MACE-MPA-0 (machine-learned potential) run on MnNiCu (space group I4mm) finished: formation energy = -0.01 eV/atom
LDA run on PbTe₃ (space group P4/mmm, no. 123) finished: formation energy = -0.16 eV/atom
mBEEF run on BiRh₄Mn₄Sb₃ (space group P4̄3m, no. 215) (remark: doubtful: it includes the strain energy of another functional's geometry) finished: formation energy = -0.45 eV/atom
r²SCAN run on Al₂NbTi₅C₄ (space group P3m1, no. 156) finished: formation energy = -0.90 eV/atom
PBEsol run on Ru₄Nb₅Hf₃ (space group I4/mmm, no. 139) finished: formation energy = -0.24 eV/atom
r2SCAN+rVV10 run on Ir₅Cr (space group Cmmm, no. 65) finished: formation energy = -0.15 eV/atom
HSE06 run on ordered Zr₀.₅Ti₀.₅Au₄ (space group P4/m, no. 83) finished: formation energy = -0.35 eV/atom
PBEsol run on Cu₄WHf (space group F4̄3m, no. 216) finished: formation energy = 0.14 eV/atom
r2SCAN+rVV10 run on WCaSr₂O₆ (space group C2/m, no. 12) finished: formation energy = -3.11 eV/atom
r²SCAN run on Al₂Au₂S₂TeSe (space group P1, no. 1) finished: formation energy = -0.65 eV/atom
PBEsol run on Rh₂Mo (space group Cmcm, no. 63) finished: formation energy = -0.27 eV/atom
rSCAN run on Al₄Rh₂Pt (space group Cmmm, no. 65) (remark: doubtful: it includes the strain energy of another functional's geometry) finished: formation energy = -1.03 eV/atom
MACE-MPA-0+D3(BJ) (machine-learned potential) run on AlLa₂SbTe₆ (space group Cm, no. 8) finished: formation energy = -0.78 eV/atom
mBEEF run on Al₂NiTa (space group P4/mmm, no. 123) finished: formation energy = -0.53 eV/atom
PET-OMat-S (machine-learned potential) run on HfNiAg (space group I4mm) finished: formation energy = -0.26 eV/atom
RPA@r2SCAN run on Mo₂Si (space group I4/mcm, no. 140) finished: formation energy = -0.28 eV/atom
r²SCAN run on Al₈Y₃Ba (space group P3m1, no. 156) finished: formation energy = -0.43 eV/atom
SevenNet-l3i5 (machine-learned potential) run on BiLaMg₂O₆ (space group R3̄, no. 148) finished: formation energy = -2.16 eV/atom
LDA run on WZn₃N₄ (space group I4̄2m, no. 121) finished: formation energy = -0.76 eV/atom
PBEsol run on CdLi₂SiSeTe₃ (space group Cm, no. 8) finished: formation energy = -0.55 eV/atom
r2SCAN+SOC run on ZnHg₂Pb₃S₆ (space group P3m1, no. 156) finished: formation energy = -0.39 eV/atom
PBEsol run on SnGaCu (space group F4̄3m, no. 216) finished: formation energy = -0.05 eV/atom
LDA run on Cs2NaInBr6 (space group Fm-3m) finished: formation energy = -1.75 eV/atom
HSE06 run on InAuPd₂ (space group P4/mmm, no. 123) finished: formation energy = -0.59 eV/atom
optB88-vdW run on CuLa₂CaBa (space group P4/mmm, no. 123) finished: formation energy = 0.08 eV/atom
PET-OMat-S (machine-learned potential) run on TiYB₄ (space group Pmma, no. 51), 2 + 2 superlattice finished: formation energy = -0.70 eV/atom
r²SCAN run on SrGaInS4 (space group P4/nbm) finished: formation energy = -1.28 eV/atom
HSE06 run on TiTa2Sb (space group P42/mmc) finished: formation energy = -0.27 eV/atom
AM05+SOC run on NaAu3TiTe4 (space group P-43m) (remark: doubtful: it includes the strain energy of another functional's geometry) finished: formation energy = -0.38 eV/atom
r²SCAN run on Cs₂TeCl₄I₂ (space group I4/mmm, no. 139) finished: formation energy = -1.38 eV/atom
rVV10 run on ZrSn3S7Se (space group P3m1) finished: formation energy = -0.77 eV/atom
r²SCAN run on NiAgTe (space group P4/nmm) finished: formation energy = -0.02 eV/atom